DFT results

Calculations on a H$_{\mathrm{i}}^{0}$ center in monoclinic Cd$_{4}$Zn$_{2}$Se$_{5}$Te (Cm, #8) (36-site supercell) with r²SCAN yield a maximum host-atom displacement of 0.451 Å.
Calculations on a film with its surfaces parallel to the (010) planes of Hf$_{2}$ZnSi (hafnium zinc silicide) (~9 Å thick, indexed on the ordered crystal's axes) with HSE yield a workfunction of 4.01 eV.
Calculations on rhombohedral Al$_{2}$B$_{3}$P$_{4}$As (11-20) (R3m, #160) (t$_{film}$ = 3.5 Å) with HISS yield an electron affinity (EA) of 4.27 eV.
Calculations on tetragonal Cu-Ni-In-Sn compound Cu$_{8}$Ni$_{4}$InSn$_{3}$ (I4mm, #107) with GGA-PBEsol yield a DOS near E$_{F}$ (about ±0.4 eV) of 0.448 states/eV per atom, a highest Gamma-point phonon wavenumber of the calculated cell of 237.6 cm^-1 and a mixing energy relative to Cu$_{2}$NiSn and Cu$_{2}$NiIn in the P4/nmm structure of -0.241 meV atom⁻¹.
Calculations on a two-dimensional crystal of monoclinic NbMoS$_{3}$Se (Cm, #8) (2 ML) with rVV10 yield a workfunction of 5.88 eV.
Calculations on rhombohedral Nb$_{4}$GaC$_{2}$ (niobium gallium carbide) (R-3m, #166) with HSE yield a DOS near E$_{F}$ (about ±0.4 eV) of 0.342 states/eV per atom.
Calculations on the (10-10) surface of Y3Sb2S (P-3m1) (14.4 Å film) with HSE03 yield a computed band gap of 0.00 eV.
With PET-OMat-S (machine-learned potential), we obtain for LaNi4In6 (I-42m) a K$_{0}$ of 86 GPa.
With r²SCAN, we obtain for the (001) facet of orthorhombic HfW$_{2}$TiO$_{8}$ (hafnium tungsten titanium oxide) (Immm, #71) (t$_{film}$ = 6.9 Å) a surface energy per unit area of 1.05 J/m2.
Calculations on the (11-20) facet of rhombohedral Hf$_{2}$ZnN (hafnium zinc nitride) (R-3m, #166) (t$_{film}$ = 9.6 Å) with HSE (remark: doubtful: it includes the strain energy of another functional's geometry) yield a surface energy per unit area of 2.10 J/m2.
Calculations on a neutral N vacancy (site 1 of 8) in In2Ga3Al3N8 (Cm) (32-atom cell) with r²SCAN yield an avg. 1NN radial relaxation around the defect (+ outward, − inward) of -0.044 Å and a maximum host-atom displacement of 0.141 Å.
With r²SCAN, we obtain for a film with its surfaces parallel to the (11-20) planes of PtB (platinum boride) (thickness ≈ 9 Å) a DOS near E$_{F}$ (about ±0.2 eV) of 0.265 states/eV per atom.